Calculated properties

At the r2SCAN+rVV10+SOC level, NbZrW2C4 in P2/m shows a theoretical energy gap of 0.0 eV. At the MACE-MPA-0 (machine-learned potential) level, Pd5AuCu8 in Amm2 (at 10 GPa) shows a volume of 13 A^3/atom. According to r2SCAN, GaAl4As4Sb in I-4m2 has a cell length a of 4.087 Å, a c of 28.87 Å, a theoretical density of 4.127 g/cc and an average nearest-neighbor distance of 2.487 Å. According to HSE06, Fr2NiH4 in I4/mmm (at the lattice parameters of Fr2PtH4) has a theoretical smallest direct gap of 2.550 eV, a shear modulus (VRH average) of 4.56 GPa, an E_Hill of 11.78 GPa, an elastic stiffness coefficient c11 of 13.80 GPa, an elastic stiffness coefficient c12 of 7.20 GPa and an elastic stiffness coefficient c13 of 5.20 GPa. At the HSE06 level, CaRuPb2O6 in R-3 (R-3 order with 50% unlike pairs) (remark: doubtful: it includes the strain energy of another functional's geometry) shows a formation enthalpy of -1.3 eV/atom. According to rMS-RPBEl, PdPt2BiTe in P21/m (remark: doubtful: the cells may differ in a second way, such as a distortion that only some of them made, so their differences needn't come from the stated change) has a DOS within ~0.2 eV of EF of 0.522 states/eV per atom. At the SCAN level, Ga5AlN2As4 in Cm shows a DOS within ~0.4 eV of EF of 0.027 states/eV per atom. At the PBEsol level, Cu6SnO8 in Fm-3m (at a pressure of 6 GPa) shows a reflectivity R(λ = 589 nm) of 23.97 %, a refractive index at a wavelength of 589 nm of 2.658, an Im(ñ) at 589 nm of 0.777, a refractive index at a wavelength of 193 nm of 1.464 and an Im(ñ) at 193 nm of 1.214.